Task: estimate the mBEEF result for CrAg<sub>2</sub>Se<sub>2</sub>F (Pmmn) (spins alternating (010) planes).
Answer: maximum spin magnetic moment on a single atom 3.129 Bohr magnetons

Task: estimate the DFT-r2SCAN result for TaFeNi<sub>2</sub>O<sub>6</sub> (R3).
Answer: maximum spin magnetic moment on a single atom 3.958 Bohr magnetons

Q: What does DFT-HSE06 give for SmSF (P4/nmm) (at 16 GPa)?
A: The maximum spin magnetic moment on a single atom is 4.911 Bohr magnetons.

Q: What does DFT-r2SCAN give for MnHgTe<sub>2</sub> (P3m1) (remark: not the ground state)?
A: The maximum spin magnetic moment on a single atom is 4.434 Bohr magnetons.

Q: What does LDA+SOC give for O (P42/mnm) (at 1.5 GPa)?
A: The maximum spin magnetic moment on a single atom is 0.801 Bohr magnetons and the max. abs. orbital moment on a single atom is 0.001 Bohr magnetons.

Q: What does DFT-PBEsol give for Ga<sub>2</sub>Co<sub>3</sub> (P4/mmm)?
A: The maximum spin magnetic moment on a single atom is 1.774 Bohr magnetons.

Task: estimate the WC result for GaMnCuS<sub>3</sub> (P1) (spins up-up-down-down).
Answer: maximum spin magnetic moment on a single atom 4.273 Bohr magnetons and ΔE vs. the calculation with initially parallel spins -10.75 meV per Mn atom

Q: What does HISS give for SnV<sub>2</sub>HfS<sub>8</sub> (P2/m)?
A: The maximum spin magnetic moment on a single atom is 1.733 Bohr magnetons.

Q: What does DFT-r2SCAN give for MgV5O12 (C2) (+2% uniaxial strain along [100], other dimensions held)?
A: The maximum spin magnetic moment on a single atom is 1.776 Bohr magnetons, the strain energy per atom is 2.001 meV per atom and the uniaxial stress (tension positive) is 2.379 GPa.

Q: What does DFT-HSE06 give for Ti<sub>2</sub>Ca<sub>2</sub>As<sub>2</sub>OCl<sub>2</sub> (I4/mmm) (-1.5% biaxial strain in the (001) plane)?
A: The maximum spin magnetic moment on a single atom is 0.779 Bohr magnetons.

Q: What does DFT-r2SCAN give for BiMnAsO<sub>5</sub> (P-1)?
A: The maximum spin magnetic moment on a single atom is 4.533 Bohr magnetons.

Q: What does B3PW91 give for RuAg<sub>2</sub>Br<sub>6</sub> (R-3)?
A: The maximum spin magnetic moment on a single atom is 1.248 Bohr magnetons.

Task: estimate the HSE12s result for SiMnSe<sub>4</sub> (C2/m) (+1% biaxial strain in the (100) plane).
Answer: maximum spin magnetic moment on a single atom 4.037 Bohr magnetons

Task: estimate the DFT-PBEsol result for sodium ferrite (R-3m) (on the lattice of NaCoO2).
Answer: maximum spin magnetic moment on a single atom 0.942 Bohr magnetons
In the lab, unstrained NaFeO2 (β, Pna21) shows an ordered moment of 4.2 μB (for Fe, 290 K).

Task: estimate the DFT-r2SCAN result for Co2NiMoO6 (R3) (remark: doubtful: the run may have ended in a false, metastable or unconverged electronic or spin state).
Answer: maximum spin magnetic moment on a single atom 2.525 Bohr magnetons

Q: What does AK13 give for C<sub>32</sub>H<sub>22</sub>CuN<sub>8</sub>O<sub>4</sub>S<sub>4</sub> (P1) (at 4 GPa)?
A: The maximum spin magnetic moment on a single atom is 0.358 Bohr magnetons.

Task: estimate the HSEsol result for FeMnS<sub>2</sub> (P-4m2) (-1.5% biaxial strain in the (001) plane, other dimensions held) (remark: not the ground state; doubtful).
Answer: maximum spin magnetic moment on a single atom 3.818 Bohr magnetons

Task: estimate the WC result for CrAl (Fd-3m) (+3% biaxial strain in the (110) plane).
Answer: maximum spin magnetic moment on a single atom 1.444 Bohr magnetons

Task: estimate the DFT-HSE06 result for TbCs<sub>3</sub>F<sub>6</sub> (Fm-3m).
Answer: maximum spin magnetic moment on a single atom 5.875 Bohr magnetons

Q: What does LDA+U give for MnMgRb<sub>2</sub>F<sub>6</sub> (P4/mmm) (+1% biaxial strain in the (001) plane) (remark: not the ground state)?
A: The maximum spin magnetic moment on a single atom is 4.548 Bohr magnetons.

Task: estimate the HSE12s result for gadolinium aluminum garnet (Ia-3d) (on the lattice of Gd3Ga5O12).
Answer: maximum spin magnetic moment on a single atom 6.969 Bohr magnetons

Q: What does PBEsol+SOC give for GdTlS2 (R-3m)?
A: The maximum spin magnetic moment on a single atom is 6.729 Bohr magnetons and the max. abs. orbital moment on a single atom is 0.036 Bohr magnetons.

Q: What does DFT-HSE06 give for CrRbSe<sub>2</sub> (R-3m) (spins up-up-down-down)?
A: The maximum spin magnetic moment on a single atom is 3.102 Bohr magnetons and the energy relative to the ferromagnetically initialized state is 62.13 meV per Cr atom.

Task: estimate the LAK result for AgCrP2S6 (P2/c) (+2.4% uniaxial strain along [001]) (remark: not the ground state).
Answer: maximum spin magnetic moment on a single atom 3.038 Bohr magnetons